crystal; system; functional; remark; result
amorphous Ga-Zn-O with Ga:Zn = 5:1; "H atom (neighbours Ga at 1.55 Å (which has 3 O); nearest O at 2.71 and 2.76 Å) at an O vacancy holding one H (charge 0; as H on metal; the missing O was bonded to 3 Ga; nearest metals Ga at 1.9 Å, Ga at 1.9 Å, Ga at 2.0 Å, Ga at 3.6 Å and Zn at 3.7 Å)"; LAK on r²SCAN geometries; "a learned potential made the glass; this form is never the stable one in HSE06"; net s spin on the atom (in its PAW sphere) 0.026 electrons
atomic B adsorbed on Al-terminated θ-CuAl2(001); -; rev-vdW-DF2; -; "net Bader charge on the adsorbate -2.33 e; work function change on adsorption (one adsorbate per 1.46 nm²) 0.13 eV; highest harmonic wavenumber of the adsorbate 512 cm-1"
bare m-HfO2(-111) surface; "surface O atom (bonded to 3 Hf, and to Mo of the adsorbate; 1.0 Å below the adsorbate-free surface's top heavy atom) beside intact adsorbed MoO2Cl2, adsorbate coverage of 0.76 per nm²"; PBEsol ΔSCF on r²SCAN+rVV10 geometries; its lab check passed, but had no case like this; "core-level O 1s binding energy (from the vacuum level of the adsorbate-free surface, calibrated to one measured line) 535.21 eV; core-level O 1s binding-energy shift (relative to the substrate's own line) -0.45 eV"
a single Ru adatom on Cu(100) with a quarter monolayer of C; -; transition-state theory on r²SCAN+rVV10; "not checked against measurements; the adatom is metastable, as it's lower once it enters or rearranges the surface; the added element's arrangement is assumed; the prefactor is assumed, and may be tenfold off"; "rate per path of hopping in the easiest direction (25 °C) 420000 s⁻¹; rate per path of hopping in the easiest direction (100 °C) 1.5e+07 s⁻¹; rate per path of hopping in the easiest direction (250 °C) 9e+08 s⁻¹; rate per path of hopping in the easiest direction (400 °C) 9.4e+09 s⁻¹"
a-HfO2/a-InGaZnO4 stack; "O atom (bonded to 2 Hf at 2.01 to 2.11 Å and 1 Ga at 2.09 Å; 0.4 Å into the amorphous InGaZnO4 from the interface) in a stack"; PBEsol ΔSCF on HSE06 geometries; "atoms' shifts narrowly missed their lab check; one small model of the interface"; "core-level O 1s binding-energy shift (relative to the mean line inside the amorphous InGaZnO4) -0.58 eV; initial-state part of the O 1s shift (relative to the mean line inside the amorphous InGaZnO4) -0.70 eV; final-state (screening) part of the O 1s shift (relative to the mean line inside the amorphous InGaZnO4) 0.12 eV"
gaseous GaHFCl⁺; doublet, cation of: chlorofluorohydridogallium; ωB97X-D3(BJ); -; zero-point energy 0.266 eV
bare Si(100) p(2×2) surface with tilted dimers; Si atom (bonded to O and 3 C) of intact adsorbed SiMe3(OMe), adsorbate coverage of 0.85 per nm²; HSE06 ΔSCF on r²SCAN+rVV10 geometries; "its lab check passed, but had no case like this; at best metastable, as a reacted form is lower"; "core-level Si 2p3/2 binding energy (from the vacuum level of the adsorbate-free surface, calibrated to one measured line) 107.09 eV; core-level Si 2p3/2 binding-energy shift (relative to the substrate's own line) 2.80 eV"
Ca-doped tetragonal (P42/nmc) Hf0.5Zr0.5O2 with Ca on 3.12% of cation sites and compensating vacancies on 1.56% of O sites; in-plane lattice fixed to the polar phase's (111) plane at +2% biaxial strain, most stable orientation of this phase, one Zr16Hf15CaO63 special quasirandom structure; r2SCAN meta-GGA; "the same calculation in r2SCAN+rVV10 missed its lab check; the tetragonal cell is distorted, and is tetragonal only on average; linear only in small fields"; "mean static permittivity (at fixed strain) 58.3; static permittivity normal to the film (at fixed strain, with its fourfold axis at about 55° to the film's normal) 40.6; lowest principal static permittivity (at fixed strain) 19.8; middle principal static permittivity (at fixed strain) 41.9; highest principal static permittivity (at fixed strain) 113.2"
bare a-InGaZnO4 surface; F atom (bonded to B, and to Zn of the surface) of intact adsorbed BF3, adsorbate coverage of 0.86 per nm²; PBEsol ΔSCF on r²SCAN+rVV10 geometries; "its lab check passed, but had no case like this; one small patch, and a learned potential made the glass"; core-level F 1s binding energy (from the vacuum level of the adsorbate-free surface, calibrated to one measured line) 691.61 eV
gaseous Rh(C4H6); name: (butadiene)rhodium; PBE0-D3(BJ)//ωB97X-D3(BJ); not checked against measurements; "vertical ionization energy 6.45 eV; adiabatic ionization energy 6.19 eV; vertical electron affinity 0.40 eV"
bare TiN(100); "reaction [C4H11O3Si]* + Ru(tmm)(CO)3 → [C4H11O3Si]Ru(tmm)(CO)2* + CO (Ru(tmm)(CO)3 = tricarbonyl(trimethylenemethane)ruthenium) at a full inhibitor layer of butyltrihydroxysilane (bound by Si(nBu)(OH)3 → SiC4H11O3* + ½ H2; 5.6 per nm²), 1.78 nm² cell, gas at 10 Pa"; transition-state theory on rev-vdW-DF2//r²SCAN+rVV10; "not checked against measurements; from a constrained structure, not a true saddle; with estimated vibrations"; log10 of the reaction probability per collision (250 °C) -84.6
Si dangling bond (backed by two Ge and one O) with added O near the interface of HfO2/SiO2 on Si0.75Ge0.25(001) strained to Si; d = 0.4 Å from interface 4 into Si0.75Ge0.25, lower Si0.75Ge0.25(001)/SiO2 interface; r2SCAN meta-GGA; "one site in one model; shallow levels aren't counted; a lower structure may be missing; the passivant also bonds to other atoms; includes a wider rearrangement of the stack"; stable charge across the gap of Si0.75Ge0.25 -1 e